Relaxed structures from a DFT study of these cases:
- W on Zn's site with added H near the interface of amorphous Al2O3 on amorphous InGaZn4O7
- W on Zn's site near the interface of amorphous Al2O3 on amorphous InGaZn4O7

They can include metastable forms and reference structures, such as a clean host or a free molecule. Learned potentials proposed many of the starting structures, and made any amorphous part.

A periodic cell (Al52Ga11HIn11O155WZn43, charge +3, net moment 2 μB), relaxed in r2SCAN:
274
Lattice="11 0 0 0 11 0 0 0 25.5228" pbc="T T T"
O 2.169 0.334 0.041
Al 3.609 1.364 0.088
Zn 3.565 4.405 0.069
Zn 0.539 1.33 0.238
O 5.531 3.931 0.188
O 8.54 7.739 0.196
Al 10.674 4.578 0.387
Zn 2.227 6.984 0.431
Zn 10.5 7.902 0.429
Zn 5.082 8.652 0.42
Ga 6.633 0.504 0.537
O 6.985 9.732 0.618
In 7.529 5.801 0.665
O 3.206 8.853 0.83
Zn 8.611 2.323 1.429
O 2.983 5.593 1.469
O 6.018 7.189 1.452
O 3.933 1.901 1.745
O 10.406 1.566 1.864
O 6.859 1.385 2.144
O 7.752 4 2.09
O 0.885 7.593 2.068
In 7.74 8.443 2.147
O 10.839 4.474 2.183
In 5.692 3.198 2.279
Zn 4.459 6.514 2.383
Zn 1.353 5.693 2.614
O 8.752 6.633 2.638
Zn 2.345 8.885 2.671
Zn 10.7 10.9 2.818
O 9.524 9.371 2.985
Ga 3.036 0.947 3.077
O 1.658 10.678 3.075
Zn 0.338 2.772 3.185
O 4.89 4.872 3.333
Zn 10.463 7.655 3.46
O 3.799 7.884 3.644
In 8.966 4.812 3.651
O 6.942 9.56 3.692
Zn 6.319 0.575 3.828
O 4.407 10.966 3.817
O 2.144 2.409 3.881
Zn 5.215 8.998 4.441
O 5.388 2.483 4.455
O 1.953 5.428 4.482
Ga 8.647 9.998 4.637
O 10.214 3.357 4.749
In 3.46 3.84 4.651
O 10.283 0.154 4.822
Zn 5.73 5.805 4.821
O 0.96 8.338 4.754
O 9.971 6.293 5.108
Zn 2.629 7.258 5.092
Zn 1.056 10.292 5.182
O 7.551 5.03 5.257
O 7.642 0.43 5.361
O 6.359 7.406 5.606
Zn 4.339 0.651 5.668
Zn 9.39 1.596 5.845
In 0.401 4.804 5.8
Ga 8.137 6.853 5.901
O 8.918 8.65 5.88
O 2.483 0.3 6.148
O 4.641 4.712 6.103
In 6.424 3.301 6.164
O 4.975 9.783 6.228
In 10.808 7.91 6.495
Zn 1.42 1.686 6.774
O 1.844 3.571 6.766
O 3.27 7.685 6.864
Zn 6.584 10.81 6.888
O 5.385 1.494 7.148
O 8.177 2.504 7.078
Zn 5.314 8.127 7.213
O 0.844 9.484 7.292
Zn 2.93 9.638 7.314
O 0.616 6.183 7.474
O 10.701 1.499 7.562
O 8.713 6.834 7.734
Zn 4.677 5.141 7.984
O 6.24 4.046 8.238
Zn 2.379 6.77 8.275
Zn 9.652 2.903 8.422
Zn 10.998 10.766 8.417
O 6.733 9.705 8.455
Zn 4.118 1.167 8.616
Ga 1.98 3.733 8.63
O 5.612 6.787 8.571
Zn 6.896 2.262 8.667
Zn 7.305 5.635 8.774
Zn 10.307 5.755 8.942
O 3.915 10.258 8.913
In 8.297 8.503 8.964
O 2.526 2.079 9.189
O 3.15 5.037 9.192
O 8.833 4.534 9.268
O 0.389 3.989 9.48
O 9.489 10.094 9.57
O 8.509 2.07 9.941
O 5.616 1.418 9.965
O 2.592 7.556 9.996
O 1.169 10.59 9.991
Zn 5.811 10.341 10.101
O 10.553 7.09 10.353
O 7.596 7.182 10.429
Zn 5.602 7.387 10.396
In 2.94 9.559 10.634
Ga 8.728 0.433 10.725
In 1.562 1.365 10.937
Ga 8.47 3.7 10.931
Ga 1.199 7.222 11.117
Zn 3.548 5.268 11.154
Zn 10.754 9.73 11.187
O 4.895 8.989 11.317
Ga 5.519 2.538 11.357
O 6.712 3.932 11.365
Zn 0.449 4.416 11.387
O 7.278 10.643 11.444
O 10.297 0.66 11.687
Zn 9.039 6.984 11.706
O 3.171 0.335 11.886
O 9.604 4.827 11.862
O 4.017 3.459 11.97
O 5.026 6.252 11.954
O 1.767 5.736 12.135
O 1.284 8.783 12.075
O 0.852 2.746 12.293
O 9.454 8.783 12.572
Zn 6.559 5.344 12.724
O 8.427 2.302 12.85
Zn 7.699 9.534 12.918
Zn 4.782 7.925 12.971
Ga 10.218 1.971 13.073
O 5.534 1.613 13.176
Al 3.985 0.475 13.388
O 8.047 6.302 13.588
Zn 0.053 8.642 13.641
Zn 9.633 5.22 13.783
W 4.338 3.299 13.922
Al 1.916 6.075 13.999
O 3.139 7.426 14.025
Ga 7.226 1.735 14.068
O 6.434 8.458 14.099
Zn 1.474 2.603 14.245
O 0.157 6.705 14.156
O 0.167 1.101 14.344
O 6.066 4.19 14.309
O 2.736 4.437 14.298
O 3.239 1.724 14.37
O 10.47 3.655 14.415
O 4.207 9.983 14.373
O 7.227 10.823 14.573
O 1.262 9.58 14.883
Al 7.603 7.348 14.973
Al 2.868 8.873 15.021
H 4.139 6.403 15.25
Al 5.81 9.855 15.272
Al 0.322 10.931 15.577
O 7.815 1.883 15.84
O 1.683 5.974 15.912
O 9.113 7.742 15.866
Al 5.97 4.795 16.044
O 4.247 5.779 15.997
Al 0.05 6.767 15.997
O 9.665 10.352 15.984
Al 8.129 0.174 16.117
O 4.557 3.324 16.105
Al 10.693 3.765 16.138
O 6.638 6.477 16.133
Al 2.773 4.481 16.195
O 1.438 3.219 16.256
O 5.34 0.216 16.551
O 10.093 5.402 16.589
O 3.182 8.345 16.668
O 6.505 9.005 16.684
O 0.853 0.541 17.05
O 7.433 4.231 16.962
Al 9.706 8.925 17.046
Al 4.819 1.843 17.117
O 0.321 8.188 17.093
O 9.824 2.879 17.309
Al 1.574 1.977 17.575
Al 7.945 2.572 17.569
Al 8.626 5.356 17.628
Al 3.499 6.544 17.56
O 7.712 0.073 17.826
Al 6.417 7.499 17.782
O 3.267 1.554 17.921
O 3.035 4.781 17.923
Al 1.873 8.662 17.915
Al 6.066 10.307 18.038
O 6.134 2.438 18.182
O 5.062 6.493 18.413
O 7.803 6.644 18.501
O 2.395 7.216 18.708
O 9.444 9.457 18.705
O 2.222 10.082 18.847
O 1.086 2.968 18.934
O 5.845 8.822 19.023
O 8.735 1.954 19.164
Al 10.186 3.082 19.177
O 9.184 4.607 19.164
Al 8.928 0.185 19.324
Al 3.334 0.39 19.288
O 5.1 0.203 19.354
Al 2.504 4.216 19.527
Al 5.743 3.124 19.754
O 3.936 3.127 20.088
O 6.472 4.723 20.071
O 1.119 5.304 20.109
Al 5.196 5.946 20.114
O 0.707 8.447 20.131
Al 9.975 8.546 20.11
Al 8.169 5.648 20.212
O 10.655 0.287 20.274
Al 1.986 6.981 20.407
O 9.267 7.05 20.487
Al 1.171 10.178 20.453
O 3.562 5.595 20.637
Al 4.992 8.67 20.595
O 7.73 10.794 20.6
O 2.428 0.465 20.809
Al 6.101 0.383 20.96
O 10.541 3.029 20.985
O 3.268 8.359 21.014
O 5.892 2.112 21.177
O 5.849 7.196 21.183
Al 0.577 4.361 21.473
Al 10.737 1.43 21.728
O 9.533 9.219 21.693
O 5.26 10.001 21.682
Al 4.213 2.664 21.868
O 2.212 3.755 22.06
O 8.389 5.561 22.062
O 1.819 6.647 22.183
Al 9.02 7.312 22.236
Al 8.383 10.48 22.279
O 0.936 10.101 22.369
Al 3.287 5.351 22.546
Al 2.343 0.339 22.614
O 9.216 1.128 22.553
O 3.957 1.161 22.778
O 4.713 4.114 22.816
Al 2.961 8.091 22.801
O 6.806 0.346 22.994
O 1.062 1.632 22.98
O 10.793 4.807 23.006
O 7.616 7.976 23.015
Al 5.964 7.248 23.106
O 4.207 6.849 23.164
O 10.434 7.506 23.309
O 7.546 3.392 23.411
Al 8.958 4.58 23.378
Al 10.606 9.333 23.408
Al 5.042 10.576 23.426
O 3.235 9.867 23.527
Al 7.881 1.675 23.576
Al 0.815 6.36 23.707
Al 1.647 3.272 23.82
O 8.944 9.959 23.944
Al 6.035 4.235 24.006
O 2.278 5.094 24.112
O 5.738 8.883 24.124
O 6.534 5.899 24.205
O 1.935 7.871 24.275
Al 7.683 8.893 24.595
O 3.046 2.747 24.772
O 5.035 0.428 25.117
O 0.289 9.557 25.112
Al 2.114 9.583 25.067
O 0.407 3.165 25.158
O 9.063 4.72 25.163
O 7.995 1.484 25.3
O 0.328 6.14 25.457

A periodic cell (Al52Ga11HIn11O155WZn43, charge +3, net moment 2 μB), relaxed in r2SCAN:
274
Lattice="11 0 0 0 11 0 0 0 25.5228" pbc="T T T"
O 2.174 0.33 0.038
Al 3.614 1.361 0.085
Zn 3.571 4.402 0.065
Zn 0.544 1.326 0.233
O 5.535 3.927 0.183
O 8.545 7.736 0.191
Al 10.679 4.574 0.382
Zn 2.232 6.98 0.425
Zn 10.505 7.9 0.424
Zn 5.086 8.648 0.414
Ga 6.638 0.501 0.533
O 6.99 9.729 0.613
In 7.536 5.799 0.661
O 3.211 8.849 0.826
Zn 8.616 2.32 1.425
O 6.023 7.186 1.448
O 2.987 5.59 1.465
O 3.937 1.898 1.742
O 10.411 1.562 1.86
O 6.863 1.381 2.139
O 7.758 3.997 2.086
O 0.889 7.59 2.064
In 7.744 8.441 2.142
O 10.844 4.471 2.179
In 5.698 3.196 2.274
Zn 4.463 6.512 2.378
Zn 1.357 5.691 2.61
O 8.755 6.63 2.633
Zn 2.349 8.882 2.665
Zn 10.704 10.897 2.813
O 9.529 9.368 2.981
Ga 3.04 0.943 3.073
O 1.663 10.674 3.071
Zn 0.342 2.769 3.18
O 4.894 4.87 3.329
Zn 10.466 7.651 3.456
In 8.97 4.809 3.647
O 3.803 7.881 3.64
O 6.946 9.558 3.686
Zn 6.322 0.575 3.825
O 4.41 10.964 3.815
O 2.147 2.405 3.881
O 5.396 2.482 4.448
Zn 5.22 8.994 4.436
O 1.958 5.424 4.477
In 3.465 3.837 4.644
Ga 8.65 9.995 4.631
O 10.219 3.354 4.745
O 10.286 0.151 4.817
Zn 5.733 5.801 4.817
O 0.962 8.333 4.751
O 9.975 6.289 5.102
Zn 2.632 7.255 5.088
Zn 1.057 10.286 5.177
O 7.556 5.028 5.253
O 7.647 0.427 5.357
O 6.362 7.402 5.602
Zn 4.341 0.642 5.667
Zn 9.393 1.592 5.84
In 0.406 4.801 5.795
Ga 8.139 6.85 5.896
O 8.92 8.647 5.874
O 2.484 0.293 6.145
O 4.645 4.708 6.098
In 6.427 3.297 6.16
O 4.981 9.778 6.224
In 10.809 7.905 6.492
Zn 1.419 1.685 6.755
O 1.848 3.567 6.762
O 3.272 7.682 6.86
Zn 6.589 10.807 6.885
O 5.387 1.491 7.142
O 8.18 2.5 7.075
Zn 5.316 8.124 7.21
O 0.844 9.479 7.29
Zn 2.928 9.633 7.314
O 0.619 6.178 7.469
O 10.705 1.496 7.555
O 8.72 6.832 7.729
Zn 4.68 5.137 7.98
O 6.244 4.042 8.234
Zn 2.382 6.765 8.27
Zn 9.658 2.9 8.418
Zn 0.003 10.765 8.414
O 6.738 9.702 8.451
Zn 4.122 1.163 8.612
Ga 1.984 3.726 8.626
O 5.615 6.783 8.566
Zn 6.902 2.259 8.663
Zn 7.308 5.633 8.769
Zn 10.311 5.751 8.938
O 3.918 10.255 8.908
In 8.303 8.501 8.961
O 2.536 2.079 9.194
O 3.152 5.033 9.187
O 8.836 4.531 9.263
O 0.391 3.983 9.475
O 9.494 10.093 9.568
O 8.515 2.067 9.937
O 5.622 1.414 9.961
O 2.596 7.553 9.99
O 1.174 10.588 9.986
Zn 5.817 10.338 10.098
O 10.557 7.086 10.348
O 7.6 7.179 10.424
Zn 5.606 7.384 10.391
In 2.945 9.556 10.63
Ga 8.734 0.432 10.724
In 1.567 1.361 10.936
Ga 8.475 3.697 10.925
Zn 3.552 5.263 11.149
Ga 1.203 7.219 11.113
Zn 10.759 9.728 11.183
O 4.899 8.986 11.312
Ga 5.523 2.534 11.353
O 6.717 3.928 11.361
Zn 0.454 4.412 11.381
O 7.283 10.639 11.441
O 10.304 0.658 11.684
Zn 9.043 6.981 11.701
O 3.176 0.331 11.884
O 9.608 4.822 11.857
O 5.03 6.248 11.948
O 4.021 3.454 11.966
O 1.772 5.732 12.129
O 1.288 8.78 12.07
O 0.858 2.744 12.29
O 9.458 8.78 12.568
Zn 6.562 5.341 12.719
O 8.431 2.294 12.844
Zn 7.702 9.529 12.914
Zn 4.787 7.921 12.966
Ga 10.223 1.971 13.072
O 5.539 1.608 13.172
Al 3.99 0.471 13.386
O 8.051 6.299 13.583
Zn 0.058 8.639 13.637
Zn 9.637 5.217 13.778
W 4.344 3.296 13.918
Al 1.919 6.071 13.994
O 3.142 7.423 14.02
Ga 7.231 1.727 14.063
O 6.438 8.453 14.095
Zn 1.481 2.598 14.241
O 0.161 6.701 14.15
O 0.173 1.097 14.34
O 6.069 4.19 14.304
O 2.741 4.433 14.293
O 3.246 1.72 14.368
O 10.471 3.65 14.409
O 4.211 9.979 14.37
O 7.232 10.817 14.57
O 1.266 9.576 14.879
Al 7.608 7.343 14.969
Al 2.872 8.868 15.017
H 4.143 6.402 15.247
Al 5.814 9.85 15.269
Al 0.327 10.927 15.573
O 7.82 1.878 15.835
O 1.686 5.969 15.906
O 9.119 7.738 15.861
Al 5.974 4.791 16.04
O 4.251 5.777 15.993
Al 0.053 6.763 15.991
O 9.67 10.348 15.98
Al 8.134 0.169 16.114
O 4.563 3.321 16.101
Al 10.697 3.76 16.132
O 6.643 6.473 16.129
Al 2.777 4.479 16.191
O 1.442 3.216 16.251
O 5.345 0.211 16.547
O 10.097 5.398 16.583
O 3.187 8.34 16.663
O 6.51 9 16.681
O 0.858 0.538 17.046
O 7.438 4.226 16.958
Al 9.711 8.921 17.042
Al 4.825 1.839 17.113
O 0.326 8.184 17.089
O 9.829 2.875 17.304
Al 1.579 1.973 17.57
Al 7.95 2.567 17.564
Al 8.631 5.352 17.624
Al 3.505 6.541 17.557
O 7.716 0.069 17.822
Al 6.422 7.495 17.778
O 3.272 1.551 17.916
O 3.039 4.777 17.918
Al 1.878 8.657 17.911
Al 6.071 10.303 18.034
O 6.139 2.433 18.178
O 5.069 6.488 18.409
O 7.809 6.64 18.497
O 2.401 7.212 18.705
O 9.449 9.453 18.701
O 2.227 10.078 18.843
O 1.091 2.965 18.93
O 5.849 8.818 19.019
O 8.74 1.95 19.159
Al 10.191 3.078 19.172
O 9.189 4.603 19.159
O 5.105 0.199 19.35
Al 8.933 0.181 19.32
Al 3.339 0.387 19.284
Al 2.509 4.213 19.522
Al 5.748 3.121 19.75
O 3.941 3.124 20.084
O 6.478 4.719 20.067
O 1.125 5.301 20.105
Al 5.202 5.942 20.111
O 0.713 8.443 20.126
Al 9.98 8.542 20.105
Al 8.175 5.644 20.208
O 10.66 0.283 20.27
Al 1.992 6.978 20.404
Al 1.176 10.175 20.448
O 9.273 7.046 20.483
O 3.568 5.591 20.633
Al 4.997 8.666 20.591
O 7.735 10.791 20.596
O 2.433 0.462 20.804
Al 6.106 0.379 20.956
O 10.547 3.025 20.98
O 3.273 8.355 21.011
O 5.897 2.109 21.172
O 5.855 7.193 21.179
Al 0.582 4.357 21.469
Al 10.742 1.426 21.723
O 9.538 9.216 21.689
O 5.265 9.998 21.678
Al 4.217 2.66 21.863
O 2.217 3.751 22.056
O 8.394 5.558 22.058
O 1.824 6.644 22.179
Al 9.025 7.308 22.231
Al 8.388 10.477 22.274
O 0.941 10.097 22.364
O 9.221 1.125 22.549
Al 3.292 5.348 22.542
Al 2.348 0.336 22.61
O 3.962 1.157 22.774
O 4.718 4.11 22.812
Al 2.966 8.088 22.797
O 6.811 0.343 22.99
O 1.067 1.628 22.976
O 10.798 4.803 23.002
O 7.621 7.973 23.011
Al 5.969 7.244 23.102
O 4.212 6.846 23.16
O 10.439 7.503 23.305
O 7.551 3.389 23.407
Al 8.963 4.576 23.374
Al 10.611 9.329 23.403
Al 5.047 10.573 23.422
O 3.239 9.863 23.523
Al 7.886 1.671 23.571
Al 0.82 6.356 23.703
Al 1.653 3.269 23.816
O 8.949 9.955 23.939
Al 6.04 4.231 24.002
O 2.283 5.09 24.108
O 5.743 8.88 24.12
O 6.539 5.896 24.201
O 1.94 7.868 24.271
Al 7.689 8.89 24.59
O 3.051 2.744 24.768
O 5.039 0.425 25.114
O 0.294 9.554 25.108
Al 2.119 9.58 25.063
O 0.412 3.161 25.154
O 9.069 4.717 25.159
O 8.001 1.48 25.296
O 0.333 6.137 25.453

A periodic cell (Al52Ga11HIn11O155WZn43, charge +3, net moment 2 μB), relaxed in r2SCAN:
274
Lattice="11 0 0 0 11 0 0 0 25.5228" pbc="T T T"
O 2.2 0.334 0.039
Al 3.644 1.363 0.071
Zn 3.584 4.402 0.064
Zn 0.574 1.349 0.192
O 5.544 3.929 0.186
O 8.567 7.748 0.188
Al 10.697 4.59 0.375
Zn 2.273 6.963 0.379
Zn 10.526 7.916 0.435
Zn 5.104 8.655 0.399
Ga 6.666 0.505 0.525
O 7.009 9.732 0.603
In 7.564 5.822 0.67
O 3.223 8.843 0.806
Zn 8.634 2.332 1.408
O 2.998 5.6 1.467
O 6.031 7.209 1.454
O 3.963 1.9 1.731
O 10.436 1.578 1.833
O 6.891 1.38 2.13
O 7.778 4.003 2.077
O 0.883 7.615 2.112
In 7.76 8.463 2.133
O 10.853 4.485 2.176
In 5.73 3.208 2.263
Zn 4.473 6.526 2.375
Zn 1.358 5.717 2.594
O 8.726 6.635 2.618
Zn 2.375 8.892 2.622
Zn 10.701 10.906 2.754
Ga 3.052 0.963 3.049
O 9.552 9.374 2.981
O 1.673 10.682 3.049
Zn 0.331 2.781 3.179
O 4.901 4.886 3.323
Zn 10.478 7.667 3.512
In 8.961 4.827 3.646
O 3.811 7.909 3.634
O 6.969 9.616 3.672
Zn 6.321 0.624 3.838
O 4.398 10.986 3.839
O 2.152 2.413 3.863
O 5.483 2.501 4.385
Zn 5.271 8.972 4.407
O 1.964 5.469 4.471
In 3.452 3.86 4.605
Ga 8.675 10.024 4.616
O 10.203 3.365 4.746
O 10.303 0.187 4.791
Zn 5.743 5.789 4.827
O 0.955 8.39 4.862
O 9.964 6.328 5.075
Zn 2.631 7.308 5.084
Zn 1.081 10.345 5.07
O 7.562 5.032 5.274
O 7.693 0.461 5.369
O 6.358 7.412 5.584
Zn 4.291 0.551 5.699
In 0.389 4.84 5.764
Zn 9.415 1.592 5.885
Ga 8.141 6.872 5.906
O 8.914 8.671 5.853
In 6.442 3.27 6.138
O 4.644 4.667 6.074
O 2.428 0.237 6.188
O 5.084 9.785 6.183
In 10.772 7.977 6.581
O 1.804 3.576 6.725
Zn 1.438 1.681 6.84
O 3.308 7.757 6.854
Zn 6.654 10.813 6.898
O 5.386 1.471 7.061
O 8.169 2.467 7.135
Zn 5.353 8.198 7.223
O 0.592 6.187 7.441
Zn 2.761 9.61 7.42
O 10.689 1.491 7.577
O 0.782 9.435 7.591
O 8.716 6.857 7.737
Zn 4.66 5.116 7.942
O 6.244 4.054 8.2
Zn 2.349 6.8 8.212
O 6.694 9.581 8.417
Zn 4.155 1.204 8.547
Zn 9.7 2.876 8.512
O 5.6 6.764 8.467
Ga 1.938 3.812 8.576
Zn 0.029 10.856 8.624
Zn 6.934 2.309 8.711
Zn 7.294 5.635 8.808
Zn 10.252 5.74 8.917
O 3.813 10.316 8.918
O 2.581 2.166 9.081
O 3.123 5.109 9.117
In 8.331 8.461 9.115
O 8.789 4.476 9.271
O 0.371 4.035 9.478
O 9.455 10.118 9.646
O 5.625 1.442 9.905
O 2.375 7.691 9.867
O 8.526 2.034 10.048
Zn 5.639 10.271 10.041
O 10.374 7.089 10.31
Zn 5.519 7.366 10.292
O 1.064 10.951 10.289
O 7.516 7.065 10.414
Ga 8.482 0.341 10.73
In 2.776 9.609 10.664
Ga 8.368 3.701 10.966
Ga 1.042 7.244 11.014
In 2.021 1.676 11.056
Zn 3.478 5.186 11.116
O 4.742 8.902 11.19
Ga 5.371 2.55 11.322
O 6.585 3.938 11.301
Zn 0.301 4.414 11.445
Zn 10.7 9.867 11.37
O 7.079 10.415 11.356
O 3.365 0.295 11.834
O 3.735 3.327 11.833
O 4.931 6.269 11.78
Zn 8.909 6.872 11.834
O 9.47 4.854 11.89
O 1.702 5.756 12.015
O 1.163 8.77 12.031
O 9.61 0.248 12.179
O 0.531 2.616 12.16
Zn 6.307 5.277 12.745
O 9.364 8.572 12.735
Zn 4.838 7.944 12.911
O 5.447 1.73 13.042
Zn 7.776 9.665 13.012
Ga 10.041 1.764 13.086
O 8.388 2.576 13.104
Al 4.018 0.564 13.414
H 4.636 4.97 13.537
O 7.846 6.155 13.652
Zn 0.029 8.535 13.707
Zn 8.984 4.583 13.802
Al 2.082 6.127 13.82
O 3.183 7.523 13.891
O 3.032 1.884 14.038
Zn 1.287 2.768 14.123
W 4.383 3.354 14.079
O 6.41 8.475 14.081
Ga 7.019 1.989 14.343
O 2.604 4.421 14.26
O 0.493 6.752 14.35
O 0.081 1.198 14.433
O 6.446 3.896 14.363
O 4.224 10.076 14.379
O 10.552 3.858 14.507
O 7.158 10.891 14.631
O 1.294 9.641 14.792
Al 7.503 7.323 14.998
Al 2.901 8.922 14.95
Al 5.81 9.809 15.313
O 5.22 2.076 15.386
Al 0.334 10.926 15.554
O 8.059 1.852 15.927
O 4.498 4.367 15.874
O 9.691 10.246 15.929
Al 6.264 4.708 15.981
O 8.966 7.58 16.002
Al 8.187 0.13 16.107
O 6.383 6.441 16.059
Al 0.445 6.72 16.109
Al 10.777 3.81 16.205
Al 2.753 4.438 16.247
O 2.161 6.116 16.151
O 1.483 3.205 16.298
O 3.222 8.447 16.62
O 6.617 8.886 16.665
O 5.289 10.906 16.718
O 10.448 5.461 16.819
O 7.747 4.304 16.871
O 0.913 0.494 17.037
Al 9.698 8.826 17.01
Al 4.965 1.593 17.061
O 0.387 8.233 17.053
O 9.974 2.9 17.386
Al 1.622 1.937 17.584
Al 8.109 2.619 17.554
Al 3.348 6.527 17.571
Al 8.853 5.467 17.662
Al 6.373 7.416 17.72
Al 1.946 8.786 17.844
O 7.753 10.99 17.827
O 3.363 1.568 17.86
O 6.181 2.525 18.037
O 3.06 4.732 17.981
Al 6.156 10.171 18.082
O 4.973 6.459 18.32
O 7.764 6.589 18.481
O 2.351 7.316 18.707
O 9.516 9.432 18.678
O 2.273 10.131 18.877
O 1.172 2.895 18.998
O 5.84 8.728 19.032
O 8.778 1.939 19.148
Al 10.252 3.077 19.214
O 9.232 4.614 19.204
Al 8.97 0.162 19.288
Al 3.41 0.436 19.294
O 5.184 0.21 19.36
Al 2.528 4.172 19.582
Al 5.771 3.095 19.669
O 6.461 4.706 20.011
Al 5.18 5.926 20.04
O 3.979 3.067 20.104
O 1.12 5.315 20.089
Al 10.004 8.554 20.108
Al 8.144 5.646 20.192
O 0.726 8.466 20.209
O 10.696 0.291 20.274
Al 1.96 7.01 20.398
O 9.25 7.068 20.456
Al 1.215 10.197 20.458
O 3.571 5.565 20.623
Al 5.009 8.637 20.605
O 7.785 10.772 20.586
O 2.486 0.479 20.822
Al 6.163 0.366 20.95
O 10.565 3.033 21.015
O 3.288 8.351 21.019
O 5.995 2.113 21.123
O 5.85 7.141 21.162
Al 0.568 4.403 21.471
Al 10.785 1.425 21.733
O 9.563 9.217 21.698
O 5.311 9.979 21.672
Al 4.358 2.632 21.853
O 2.191 3.803 22.047
O 8.388 5.568 22.044
O 1.834 6.643 22.176
Al 9.035 7.317 22.212
Al 8.425 10.485 22.268
O 0.959 10.139 22.388
Al 3.299 5.342 22.523
Al 2.393 0.355 22.614
O 9.259 1.127 22.556
O 4.035 1.155 22.771
O 4.742 4.1 22.813
Al 2.984 8.083 22.791
O 6.841 0.352 22.971
O 1.112 1.644 22.99
O 10.788 4.847 23.006
O 7.63 7.971 22.997
Al 5.986 7.226 23.085
O 4.225 6.839 23.163
O 10.444 7.512 23.304
O 7.566 3.397 23.411
Al 8.963 4.601 23.37
Al 10.628 9.338 23.399
Al 5.08 10.567 23.41
O 3.268 9.87 23.518
Al 7.916 1.68 23.56
Al 0.821 6.369 23.695
Al 1.684 3.284 23.798
O 8.963 9.959 23.939
Al 6.057 4.236 24.01
O 2.305 5.104 24.116
O 5.763 8.877 24.112
O 6.559 5.899 24.211
O 1.946 7.884 24.256
Al 7.704 8.887 24.575
O 3.073 2.745 24.76
Al 2.133 9.59 25.045
O 5.067 0.42 25.11
O 0.438 3.186 25.14
O 0.309 9.564 25.115
O 9.085 4.733 25.158
O 8.025 1.485 25.284
O 0.358 6.159 25.464
